According to DFT-r2SCAN, orthorhombic Ta<sub>2</sub>Mn<sub>3</sub>Fe (space group Cmcm, #63) has a formation energy of -0.1 eV/atom.
At the r2SCAN+rVV10 level, monoclinic MoAu<sub>5</sub>P<sub>4</sub> (space group P2<sub>1</sub>/m, #11) (NSP calculation) shows a formation energy of -0.2 eV/atom.
According to r2SCAN+rVV10, MgSnSb2 (space group I-42d) has a formation energy of -0.2 eV/atom.
At the r2SCAN+rVV10 level, orthorhombic ZrCoNi<sub>2</sub>P (space group Pmm2, #25) (NSP calculation) shows a formation energy of -0.6 eV/atom.
According to r2SCAN+U+rVV10, monoclinic TiSnO<sub>2</sub> (space group P2<sub>1</sub>, #4) has a formation energy of -2.4 eV/atom.
According to r2SCAN+rVV10, monoclinic RhZrTe<sub>4</sub> (space group C2/m, #12) has a formation energy of -0.7 eV/atom.
At the DFT-r2SCAN level, monoclinic CuHfO<sub>3</sub> (space group P2<sub>1</sub>, #4) shows a formation energy of -2.5 eV/atom.
At the DFT-r2SCAN level, Mg2ZrAu (space group P4/mmm) shows a formation energy of -0.3 eV/atom.
According to r2SCAN+rVV10, orthorhombic NbSeO<sub>4</sub> (space group Cmm2, #35) has a formation energy of -1.9 eV/atom.
At the r2SCAN+U level, FeGeVO5 (space group C2/c) shows a formation energy of -2.0 eV/atom.
At the DFT-r2SCAN level, cubic Mn<sub>9</sub>Co<sub>16</sub>Si<sub>7</sub> (space group Fm-3m, #225) shows a formation energy of -0.4 eV/atom.
According to DFT-r2SCAN, Hf2VMn3 (space group P63/mmc) has a formation energy of -0.2 eV/atom.
At the DFT-r2SCAN level, trigonal TiGe<sub>3</sub>N<sub>5</sub> (space group P3m1, #156) shows a formation energy of -0.5 eV/atom.
At the DFT-r2SCAN level, monoclinic WMo<sub>2</sub>N<sub>3</sub> (space group C2/m, #12) shows a formation energy of -0.5 eV/atom.
According to r2SCAN+U, NiTiMoO6 (space group P-31c) has a formation energy of -2.2 eV/atom.
According to DFT-r2SCAN, trigonal ordered Sn<sub>0.8</sub>Si<sub>0.2</sub> (space group P3, #143) has a formation energy of 0.1 eV/atom.
At the r2SCAN+rVV10 level, tetragonal FeAlSb (space group P4mm, #99) shows a formation energy of 0.0 eV/atom.
At the r2SCAN+U level, tetragonal Ni<sub>2</sub>HfO<sub>4</sub> (space group P4<sub>1</sub>, #76) shows a formation energy of -2.2 eV/atom.
At the DFT-r2SCAN level, monoclinic Cu<sub>8</sub>Bi (space group P2<sub>1</sub>/c, #14) shows a formation energy of 0.0 eV/atom.
At the r2SCAN+rVV10 level, AgGaSnO2 (space group P1) shows a formation energy of -1.3 eV/atom.
At the DFT-r2SCAN level, rhombohedral ZrW (space group R-3m, #166) shows a formation energy of 0.0 eV/atom.
At the r2SCAN+rVV10 level, orthorhombic Ge<sub>2</sub>Te (space group Pmmn, #59) shows a formation energy of 0.1 eV/atom.
According to DFT-r2SCAN, HfTi7 (space group P-6m2) has a formation energy of 0.0 eV/atom.
At the DFT-r2SCAN level, monoclinic La<sub>2</sub>Ge<sub>2</sub>VN<sub>5</sub> (space group P2<sub>1</sub>, #4) shows a formation energy of -1.0 eV/atom.
According to DFT-r2SCAN, monoclinic AlRuO<sub>4</sub> (space group P2/c, #13) has a formation energy of -2.0 eV/atom.
According to DFT-r2SCAN, rhombohedral Mn<sub>3</sub>CoNi<sub>2</sub> (space group R32, #155) has a formation energy of 0.0 eV/atom.
According to r2SCAN+rVV10, orthorhombic Lu<sub>2</sub>SnO<sub>4</sub> (space group Immm, #71) has a formation energy of -3.0 eV/atom.
According to DFT-r2SCAN, rhombohedral NbCr<sub>4</sub>C<sub>3</sub> (space group R-3m, #166) has a formation energy of -0.1 eV/atom.
According to DFT-r2SCAN, tetragonal Sr<sub>4</sub>CuO<sub>5</sub> (space group I-4, #82) has a formation energy of -2.5 eV/atom.
According to r2SCAN+rVV10, orthorhombic HfO(C<sub>2</sub>O<sub>4</sub>) (space group Pnna, #52) has a formation energy of -2.1 eV/atom.
According to DFT-r2SCAN, tetragonal Ta<sub>2</sub>VNi<sub>6</sub>Ga<sub>3</sub> (space group I4/mmm, #139) has a formation energy of -0.3 eV/atom.
According to DFT-r2SCAN, tetragonal V<sub>7</sub>Mn<sub>5</sub>C<sub>4</sub> (space group P4/mmm, #123) has a formation energy of -0.4 eV/atom.